Calculated properties

compound & space group & case & method & remark & A_iso(¹¹⁵In) [MHz] & ¹¹⁵In dipolar hyperfine coupling T (A∥ = A_iso + 2T) [MHz] \\
\hline
InGaZnO4 & #10 & Cr(Ga) defect, Ga and Zn ordered in rows, charge +2, spin 1/2, about Cs symmetry, nucleus: In with 6 O at 2.13 to 2.27 Å, 3.61 Å from the atom with the most spin, mean of 2 alike & PBEsol on HSE06 geometries & the isotropic part lacks core polarization & 54.5 & 3.32 \\